Task: estimate the DFT (r2SCAN) result for the 13 O atoms (those within 4 Å of the defect) at an O vacancy (charge 0; the missing O was bonded to 1 In, 1 Ga and 1 Zn; nearest metals Ga at 1.7 Å, Zn at 1.9 Å, In at 2.4 Å, Zn at 3.0 Å and Zn at 3.5 Å) in In-Ga-Zn oxide (amorphous, 4:2:3 metal atomic ratio) (remark: not checked against measurements; a learned potential made the glass).
Answer: initial-state contribution to the mean oxygen 1s binding-energy shift from the same atoms in the absence of the defect 0.03 eV

Q: What does DFT (r2SCAN) give for a Zn atom (bonded to 4 O; 3.53 Å from the defect) at an O vacancy holding one H (charge -1; as H on metal; the missing O was bonded to 4 Zn; nearest metals Zn at 1.9 Å, Zn at 2.0 Å, Zn at 2.1 Å, Zn at 2.2 Å and Zn at 3.4 Å) in amorphous gallium zinc oxide with an atomic Ga:Zn ratio of 1:5 (remark: such values missed their lab check; a learned potential made the glass; it may ionize in a larger cell; metals trap two of the electrons, and in HSE06 such forms are almost never as stable as charge +1)?
A: The ⁶⁷Zn C_Q is 9.9 MHz and the quadrupolar asymmetry parameter η$_Q$ is 0.70.

Q: What does rev-vdW-DF2 give for MeCp-precovered Rh(111) (1.9 ligands/nm²) with adsorbed H$_2$O (1.57 nm² of surface per periodic cell)?
A: The largest O-H bond length inside the adsorbate is 0.99 Å.

Task: estimate the transition-state theory on PBEsol with r2SCAN+rVV10's prefactor result for a single Zn adatom at a close-packed step of Au(100) (remark: the same calculation in r2SCAN+rVV10 missed its lab check on barriers; the prefactor is assumed, and may be tenfold off).
Answer: step-edge exchange rate per path for adatom descent at 25 °C 4100 s⁻¹, step-edge exchange rate per path for adatom descent at 100 °C 280000 s⁻¹, step-edge exchange rate per path for adatom descent at 250 °C 3.4e+07 s⁻¹ and step-edge exchange rate per path for adatom descent at 400 °C 5e+08 s⁻¹

Task: estimate the harmonic transition-state theory on optB88-vdW//rev-vdW-DF2 result for the reaction HfH(NH)F* → HfH(NH)* + F* on Hf/N-terminated HfN(100) (remark: the same calculation in rev-vdW-DF2 missed its lab check on barriers).
Answer: lg(k$_{fwd}$/s⁻¹) at 200 °C -0.5, lg(k$_{fwd}$/s⁻¹) at 300 °C 1.7, lg(k$_{fwd}$/s⁻¹) at 400 °C 3.3 and log10 of the site-normalized backward rate constant in s⁻¹ at unit coverages, 300 °C 5.1

Task: estimate the DFT (r2SCAN) result for an In atom (bonded to 6 O at 2.10 to 2.50 Å) in In-Ga-Zn oxide (amorphous, 10:1:1 metal atomic ratio) (defect-free, melt-quenched sample 5) (remark: such values missed their lab check, which had only other elements; a learned potential made the glass).
Answer: C_Q (e²qQ/h) of ¹¹⁵In -219 MHz and quadrupolar asymmetry parameter η$_Q$ 0.83

Q: What does transition-state theory with Eckart tunneling on PBE0-D3(BJ)//ωB97X-D3(BJ) give for the gas-phase protolysis MoO2(acac)2 + HI → MoO2(acac)I + Hacac (Hacac: acetylacetone (enol), acac: acetylacetonate) (remark: the same calculation in ωB97M-V missed its lab check on rates)?
A: The log10 of the high-pressure-limit rate constant (cm³ molecule⁻¹ s⁻¹) at 100 °C is -19.9, the log10 of the high-pressure-limit rate constant (cm³ molecule⁻¹ s⁻¹) at 200 °C is -18.7, the log10 of the high-pressure-limit rate constant (cm³ molecule⁻¹ s⁻¹) at 300 °C is -17.9 and the log10 of the high-pressure-limit rate constant (cm³ molecule⁻¹ s⁻¹) at 400 °C is -17.3.

Q: What does DFT (PBEsol) give for the band of the rock of NH2 bonded to two Mo (mixed with the twist of NH2 bonded to two Mo; the lower in wavenumber of 2 such; one mode per cell) at the reacting site after the step NH3 → NH2* + H* (NH3 dissociates at a bond to H) on O/Mo(110) (2×1), 0.5 ML in threefold hollow sites (cell covering 1.1 square nanometres) (remark: such values missed their lab check in r2SCAN+rVV10; the product may have lower forms)?
A: The harmonic vibrational wavenumber ν̃ is 645 1/cm.

Q: What does HSE06 ΔSCF give for an O atom (bonded to 1 H at 1.01 Å and 3 In at 2.18 to 2.28 Å; bonded to the added H; 3.8 Å into the amorphous In2O3 from the interface) at an In vacancy with added 3 H (charge 0; 3.4 Å into the amorphous In2O3 from the interface) in a stack of a-HfO$_2$/a-In$_2$O$_3$ stack (remark: atoms' shifts narrowly missed their lab check; one small model of the interface; includes a wider rearrangement of the stack)?
A: The O 1s CLS vs. mean BE inside defect-free a-In$_2$O$_3$ is 1.04 eV.

Q: What does LAK on r2SCAN geometries give for an O atom (bonded to 1 In, 1 Ga and 1 Zn; 3.48 Å from the defect) at an O vacancy (charge 0; the missing O was bonded to 1 In, 1 Ga and 1 Zn; nearest metals In at 2.3 Å, Zn at 2.3 Å, Ga at 2.6 Å, Ga at 2.6 Å and Zn at 3.2 Å) in amorphous In-Ga-Zn oxide (In:Ga:Zn = 1:4:1) (remark: such values missed their lab check; a learned potential made the glass; it may ionize in a larger cell; includes a lasting rearrangement of the glass)?
A: The ¹⁷O C_Q is 3.94 MHz.

Task: estimate the binary-encounter-Bethe (BEB) theory on G0W0 levels//ωB97X-D3(BJ) result for gaseous SiCl(NCO) (name: chloro(isocyanato)silicon) (remark: not checked against measurements).
Answer: electron ionization (EI) cross-section peak energy 75 eV

Q: What does RPBE on r2SCAN+rVV10 geometries give for (0001)-oriented wurtzite Al$_{0.67}$Sc$_{0.33}$N between short-circuited titanium-terminated TiN(111) electrodes (8 cation planes thick, ordered alloy with zigzag chains of the rarer cation, rock-salt TiN strained to fit the film, single domain, with Y in place of all the outermost cations at its top interface, polarized toward the top interface) (remark: the same calculation in HSE06 missed its lab check; the electrode is strained by up to 5.6%; an interface reacted)?
A: The E$_C$ − E$_F$ at the interface that the polarisation points away from is 0.66 eV, the electron barrier Φ$_e$ at the interface with positive bound polarization charge is 0.94 eV, the hole barrier height for polarization directed away from the interface is 2.36 eV and the hole Schottky barrier height with polarization pointing toward the interface is 2.08 eV.